{"compound": "triclinic C8H8ClNO6", "space_group": "P-1, #2", "method": "r2SCAN+D3(BJ)", "effective mass of electrons [m_e]": 2.92}